Simulation summary

crystal & space group & method & vacuum-level shift from one side of a freestanding layer to the other [eV] \\
\hline
SSb2Te2 & R-3m & optB86b-vdW & 0.00 \\
Bi2S6Sr5Te2 & P-3m1 & r2SCAN+rVV10 & 0.00 \\